When an O atom (bonded to 2 Ga and 1 Zn at 1.85 to 1.98 Å) in amorphous-phase InGaZnO$_{4}$ (pristine structure from quench run 1) is calculated with HSE06 on r2SCAN geometries (remark: such values missed their lab check; a learned potential made the glass), the C_Q (e²qQ/h) of ¹⁷O is 5.39 MHz. When a C atom (bonded to 3 H and C; one of 4 alike) of intact adsorbed SiH3(NiPr2) on bare Ru(0001) surface (0.99 nm⁻² coverage) is calculated with r2SCAN ΔSCF on r2SCAN+rVV10 geometries (remark: its lab check passed, but had no case like this; at best metastable, as a reacted form is lower), the C 1s core-level binding energy relative to E$_{F}$ (calibrated against one experimental peak) is 284.15 eV. We ran r2SCAN on HSE06 geometries on a N atom occupying an O lattice site complexed with a Si atom occupying a Hf lattice site in monoclinic hafnium oxide (P2$_{1}$/c, #14) (charge +2, spin 1/2, on the O site with 3 Hf at a mean 2.08 Å, about C1 symmetry, nucleus: Hf with 6 O at 2.04 to 2.24 Å and 1 N at 2.22 Å, 2.22 Å from the atom with the most spin) (remark: the isotropic part lacks core polarization) and found that its Hf-177 isotropic HFCC is -11.8 MHz and its ¹⁷⁷Hf anisotropic hyperfine parameter b (A∥ = a + 2b) is -0.68 MHz. When HfCp2Me2 adsorbed on amorphous SiO2 with 4.1 OH per nm² (adsorbed as the whole molecule, 0.69 per square nanometre) is calculated with r2SCAN+rVV10 (remark: one small patch, and a learned potential made the glass; the surface is metastable, as it has a lower form), the deformation energy of the substrate is 0.10 eV, the distortion energy of the adsorbate, E$_{dist}$,ads is 0.08 eV, the interaction energy between the deformed adsorbate and the deformed surface is -1.35 eV and the change in nonlocal dispersion energy on adsorption is -0.66 eV. We ran PBE0-D3(BJ) on the gas-phase reaction HfEt(OMe)3 → HfEt(OMe)2 + OMe (remark: not checked against measurements) and found that its enthalpy of bond dissociation at 298 K is 490.7 kJ mol⁻¹ and its ΔS$_{rxn}$ at 298 K and 1 bar is 182 J/(mol K). When SiHI$_{2}$* → SiHI* + I* on the Si-terminated (10$\bar{1}$1) surface of hexagonal MoSi$_{2}$ is calculated with harmonic transition-state theory on rev-vdW-DF2 (remark: this method missed its lab check on barriers; the surface itself rearranges; an adsorbate has partly split), the log10 k$_{f}$(200 °C) in s⁻¹ is 10.9, the log10 k$_{f}$(300 °C) in s⁻¹ is 11.2 and the log10 k$_{f}$(400 °C) in s⁻¹ is 11.4. When N on Si's site next to interstitial H in diamond cubic Si (Fd-3m) (charge 0, C3v symmetry, local vibrational mode: the highest of 3, mainly a stretch of Si-H) is calculated with r2SCAN, the v = 0 → 1 transition wavenumber in this mode's one-dimensional anharmonic potential is 2164 cm-1, the anharmonic v = 0 → 2 transition wavenumber is 4217 cm-1, the anharmonically corrected fundamental band position after H-to-D exchange is 1574 cm-1, the anharmonic H/D frequency ratio is 1.375 and the (ν$_{anh}$ − ν$_{harm}$)/ν$_{harm}$ is -4.4 %. When a single P adatom on the Mo(110) surface is calculated with r2SCAN+rVV10 (remark: not checked against measurements), the E$_{ads}$ (vs. isolated atom, negative = bound) is -6.004 eV.